DFT results

r2SCAN+D3(BJ)-ATM gives YTaO4 (P21) a theoretical energy gap of 3.61 eV. In the lab, YTaO4 (phase not stated) shows an optical gap of 5.0 eV (luminescence excitation spectrum). PBE predicts that the (11-20) wurtzite aluminium nitride surface (6.2 Å film) has a theoretical energy gap of 2.90 eV. Measurements on bulk AlN (2H, P63mc) find a band gap of 6.2 eV (300 K). PET-OMAD-S (machine-learned potential) predicts that HgCdTeSe (#160) has a V/N of 31.5 Å³/atom. PBEsol predicts that Ni2Co2GeSi3 (#6) (remark: doubtful: the cell and its end members may not have kept one structure) has an excess enthalpy over a mechanical mixture of Pm Ni4GeSi3 and Pm Co4GeSi3 of -18.55 meV atom⁻¹.